DFT results

formula, space group, functional, remark, net magnetization [Bohr magnetons per atom]
ordered Hf0.375Zr0.625N, "P-3m1, trigonal", DFT-r2SCAN, -, 0.0
molysite (FeCl3), R-3, r2SCAN+U+rVV10, -, 0.0
NaSe4Ta2, "Imm2, orthorhombic", DFT-r2SCAN, -, 0.0
AgDyTl2, "I4/mmm, tetragonal", DFT-r2SCAN, 4f moments left out, 0.0
ordered BaZr0.25Ti0.75O3, "I4mm, tetragonal", DFT-HSE06, -, 0.0
MoTa3, "Cmmm, orthorhombic", DFT-r2SCAN, -, 0.0
Sr2Cu2ThSe5, C2/m, r2SCAN+rVV10, -, 0.0
KPb2Pd2, "I4/mmm, tetragonal", DFT-r2SCAN, -, 0.0
CuPd4, "I4/mmm, tetragonal", DFT-r2SCAN, the magnetic order is undecided, 0.2
BeMgP4Sn2, "I-4, tetragonal", r2SCAN+rVV10, -, 0.0
HgIn2Te2, P21/m, r2SCAN+rVV10, -, 0.0
clinopyroxene GeMgO3, -, DFT-r2SCAN, -, 0.0
CoIn4, P4/mmm, r2SCAN+rVV10, -, 0.0
Bi3InS6, "P2_1/m, monoclinic", optB86b-vdW, -, 0.0
Ca3Ni4Si4, "Immm, orthorhombic", DFT-PBEsol, -, 0.0
Nb3C2, P-3m1, r2SCAN+rVV10, -, 0.0
O4Sm2Sr, "Fd-3m, cubic", DFT-r2SCAN, 4f moments left out, 0.0
S3Sb8, "R-3m, rhombohedral", rev-vdW-DF2, -, 0.0
LaLuO3, Pnma, DFT-r2SCAN, -, 0.0
P3SSc4, "I4/mmm, tetragonal", DFT-r2SCAN, -, 0.0
Sr2OSe, Pmmn, DFT-HSE06, -, 0.0
Ca2FP, "Pnma, orthorhombic", DFT-r2SCAN, -, 0.0
Bi4Mn3O12Sc, "C2, monoclinic", DFT-r2SCAN, the magnetic order is undecided, 0.6
La4N5Zr, "I4, tetragonal", DFT-r2SCAN, -, 0.0
BrF2Nd, "P2_1/m, monoclinic", r2SCAN+rVV10, 4f moments left out, 0.0
CaGd2Te4, C2/m, DFT-r2SCAN, -, 0.0
CaTb2S4, I-42d, DFT-r2SCAN, 4f moments left out, 0.0
Nd2PPt3, "Fmmm, orthorhombic", DFT-r2SCAN, 4f moments left out, 0.0
CuMn3Br8, C2/m, r2SCAN+rVV10, the magnetic order is undecided, 0.5
hexagonal perovskite Ba3MgO9Ru2, -, DFT-r2SCAN, -, 0.0
CuSbS3, P21/c, HSE06+D3, -, 0.0
CrTe4TiV, "Cm, monoclinic", DFT-r2SCAN, -, 1.0